DFT results

Task: estimate the ωB97M-V/SMD//B3LYP-D4 result for the second intermediate in the aqueous cleavage of the Si-N bond of Si(NHSiH3)2(NH2)-NHSiH3 (a cluster model of silicon nitride) by HF with H3PO4 (3 further explicit waters, etchant at 1 mol/L, its parts already together, associative path; at this point: adduct).
Answer: Si(central)–N(leaving) Wiberg index 0.55, IAO charge on the central Si atom 1.76 e, IAO partial charge of the leaving nitrogen atom -0.96 e and bond order (Wiberg) of the new Si–F linkage 0.45

Q: What does r2SCAN with a full core hole give for an O atom (neighbours Zn at 1.89 Å (which has 4 O), Zn at 1.94 Å (4 O), Zn at 2.08 Å (5 O), In at 2.11 Å (6 O)) in amorphous phase of InGaZnO4 (270 K/ps quench) (defect-free, melt-quenched sample 7, broadened by 1 eV, energy scale aligned to the experimental peak of ZnO) (remark: such values missed their lab check; a learned potential made the glass)?
A: The rising-edge energy at 0.25 Mb in the O K-edge absorption spectrum is 532.13 eV, the O K-edge absorption centroid position in the 528–548 eV window is 538.88 eV, the O K-edge XANES peak energy (peak 1 of 4) is 533.9 eV, the O K-edge NEXAFS peak energy (2nd peak out of 4) is 536.2 eV, the position of the 3rd of 4 oxygen K-edge X-ray absorption peaks is 538.4 eV and the photon energy of the 4th of 4 absorption maxima at the oxygen K edge is 545.5 eV.

Task: estimate the r2SCAN meta-GGA result for v_{Ge} in tetragonal GeO2 (M_tot = 1 μ_B at q = -3, M_tot = 0 μ_B at q = -4) (remark: this method missed its lab check).
Answer: ε(3−/4−) − E_v 1.29 eV and E_c − ε(3−/4−) 1.22 eV

Q: What does RPBE on rescaled r2SCAN geometries give for the bound vacancy–sulfur pair in Ti (P6_3/mmc, hexagonal) (vacancies in thermal equilibrium, S2 partial pressure of 1 bar, neglecting compound formation) (remark: not checked against measurements; beyond the dilute limit, so only a formal value)?
A: The log10 of the equilibrium concentration of dissolved S in atoms per host atom at 100 °C is 12.7, the log10 of the equilibrium concentration of dissolved S in atoms per host atom at 400 °C is 5.2 and the log10 of the equilibrium concentration of dissolved S in atoms per host atom at 800 °C is 1.8.